Calculations on RbTl2I3 (I4/mmm) with r2SCAN+rVV10 yield a Bader volume averaged over Rb sites of 29.1 Å^3, a Bader volume averaged over Tl sites of 34.9 Å^3 and a Bader volume averaged over I sites of 55.0 Å^3.
With r2SCAN+U, we obtain for wurtzite manganese(II) oxide a Bader volume averaged over Mn sites of 11.9 Å^3 and a Bader volume averaged over O sites of 14.7 Å^3.
Calculations on PbBe2(PO4)2 (P21/c) with r²SCAN yield a Bader volume averaged over Pb sites of 21.9 Å^3, a Bader volume averaged over Be sites of 1.4 Å^3, a Bader volume averaged over P sites of 2.7 Å^3 and a Bader volume averaged over O sites of 15.5 Å^3.
Calculations on C9H9NO5S (P-1) with r2SCAN+rVV10 yield a Bader volume averaged over C sites of 9.9 Å^3, a Bader volume averaged over H sites of 4.5 Å^3, a Bader volume averaged over O sites of 17.0 Å^3, a Bader volume averaged over N sites of 12.6 Å^3 and a Bader volume averaged over S sites of 3.9 Å^3.
Calculations on RbNi2Te3 (P-3m1) with r2SCAN+rVV10 yield a Bader volume averaged over Rb sites of 28.9 Å^3, a Bader volume averaged over Ni sites of 15.0 Å^3 and a Bader volume averaged over Te sites of 37.4 Å^3.
With r²SCAN, we obtain for Ta6CoSn2 (P-62m) a Bader volume averaged over Ta sites of 17.0 Å^3, a Bader volume averaged over Co sites of 14.9 Å^3 and a Bader volume averaged over Sn sites of 22.3 Å^3.
Calculations on BaAu2Br8 (I422) with r2SCAN+rVV10 yield a Bader volume averaged over Ba sites of 27.2 Å^3, a Bader volume averaged over Au sites of 22.3 Å^3 and a Bader volume averaged over Br sites of 34.7 Å^3.
With r²SCAN, we obtain for Ba2Au12Ga7 (P-3) a Bader volume averaged over Ba sites of 24.5 Å^3, a Bader volume averaged over Au sites of 22.9 Å^3 and a Bader volume averaged over Ga sites of 14.2 Å^3.
With r²SCAN, we obtain for CaLa2Ni9 (R-3m) a Bader volume averaged over Ca sites of 12.2 Å^3, a Bader volume averaged over La sites of 19.5 Å^3 and a Bader volume averaged over Ni sites of 14.0 Å^3.
Calculations on ZnAl10O16 (R3m) with r²SCAN yield a Bader volume averaged over Zn sites of 9.8 Å^3, a Bader volume averaged over Al sites of 3.3 Å^3 and a Bader volume averaged over O sites of 13.0 Å^3.
With r²SCAN, we obtain for EuHf(AsO4)2 (C2) a Bader volume averaged over Eu sites of 19.5 Å^3, a Bader volume averaged over Hf sites of 10.0 Å^3, a Bader volume averaged over As sites of 7.9 Å^3 and a Bader volume averaged over O sites of 16.2 Å^3.
With r²SCAN, we obtain for CoGaAsO (P4/nmm) a Bader volume averaged over Co sites of 12.2 Å^3, a Bader volume averaged over Ga sites of 14.4 Å^3, a Bader volume averaged over As sites of 23.4 Å^3 and a Bader volume averaged over O sites of 12.5 Å^3.
Calculations on Y2MoCoSi2C (Cm) with r²SCAN yield a Bader volume averaged over Y sites of 14.9 Å^3, a Bader volume averaged over Mo sites of 17.4 Å^3, a Bader volume averaged over Co sites of 14.1 Å^3, a Bader volume averaged over Si sites of 20.4 Å^3 and a Bader volume averaged over C sites of 13.6 Å^3.
Calculations on Cu3AmS3 (P-31m) with r²SCAN yield a Bader volume averaged over Cu sites of 12.7 Å^3, a Bader volume averaged over Am sites of 19.7 Å^3 and a Bader volume averaged over S sites of 22.7 Å^3.
With r²SCAN, we obtain for Aurivillius-phase SrBi2Ta2O9 (Cmc21) a Bader volume averaged over Sr sites of 15.1 Å^3, a Bader volume averaged over Bi sites of 19.6 Å^3, a Bader volume averaged over Ta sites of 9.0 Å^3 and a Bader volume averaged over O sites of 13.5 Å^3.
With r2SCAN+rVV10, we obtain for Tl2U2S5 (Cmce) a Bader volume averaged over Tl sites of 30.2 Å^3, a Bader volume averaged over U sites of 18.7 Å^3 and a Bader volume averaged over S sites of 25.3 Å^3.